Simulation summary

Bis(ethylcyclopentadienyl)ruthenium adsorbed on a full inhibitor layer of tris(dimethylamino)(methyl)silane (bound by SiMe(NMe2)3 + H* → SiC5H15N2* + C2H7N; 0.7 per nm²) on methylated amorphous SiO2 (a model of SiOCH), with 2.8 Si-CH3 and 1.4 OH per nm² (1.45 nm² cell) was studied in rev-vdW-DF2//r2SCAN+rVV10 (remark: not checked against measurements; one patch of a glass that a learned potential made; the slab may have a lower form), where its molecular adsorption energy (negative if bound) equals -0.64 eV.